First-principles data

* In$_{2}$Si$_{2}$O$_{7}$ (C2/m), temperature: 300: DFT (r2SCAN) lattice thermal conductivity in its best direction at 300 K by the Boltzmann equation in r2SCAN 10.91 W/(m K), mean lattice thermal conductivity with one isotope of each element at 300 K by the Boltzmann equation in r2SCAN 9.31 W/(m K), share of the heat-carrying phonons' scattering that is by four-phonon collisions at 300 K by the Boltzmann equation in r2SCAN 11.8 %, free path beyond which half of the heat is carried at 300 K by the Boltzmann equation in r2SCAN 57.6 nm, lattice thermal conductivity along a at 300 K by the Boltzmann equation in r2SCAN 9.13 W/(m K), lattice thermal conductivity along b at 300 K by the Boltzmann equation in r2SCAN 7.90 W/(m K)
* PbInIO$_{6}$ (P312): hybrid DFT (HSE06) calculated least direct gap 3.42 eV, calculated band gap with spin-orbit coupling 2.93 eV
* HfTa$_{2}$ intermetallic (P6$_{3}$/mmc), (20$\bar{2}$3) slab: DFT (r2SCAN) surface energy 2.36 J/m²
* BiNbO$_{4}$ (bismuth niobium oxide) (Pbcn): the Wannier-Mott model (on r2SCAN's masses and permittivity) binding energy of the exciton by the Wannier-Mott model 0.295 eV, radius of the exciton by the Wannier-Mott model 4.2 Å
* double perovskite Ca$_{2}$FeOsO$_{6}$, gap: G0W0: Meep, on r2SCAN with the gap of VASP's G0W0 from r2SCAN mask's difference in best focus between two pitches 16.6 nm, contrast of the mask's dense lines 99.9 %
* Mg2CdZn2Se5 (I-4m2): hybrid DFT (HSE06) calculated band gap 2.59 eV
* In$_{2}$Ti$_{2}$O$_{7}$ (indium titanium oxide) (C2/m): hybrid DFT (HSE06) calculated least direct gap 4.88 eV, density 4.84 g/cm³, energy above competing phases 16 meV/atom
* Sr$_{3}$La$_{2}$Ge$_{3}$O$_{12}$ garnet: DFT (r2SCAN) volume 15.1 Å³ per atom
* Ti$_{2}$N$_{2}$F (I4/mmm): DFT (r2SCAN) formation energy -2.34 eV per atom
* MgPd$_{8}$ intermetallic (I4/mmm): DFT (r2SCAN) bulk modulus 168 GPa
* Ba2BiInS5 (Cmc21): hybrid DFT (HSE06) calculated band gap 2.33 eV [experiment: optical gap = 1.55 eV (powder, 298 K, diffuse reflectance)]
* Li$_{2}$BeSiS$_{4}$ (Pc): r2SCAN+rVV10 with independent particles and HSE06's gap, where absorption reaches 1 per μm (remark: by direct transitions alone, 0.39 eV above the indirect gap) photon energy at which absorption reaches 1 per μm 5.10 eV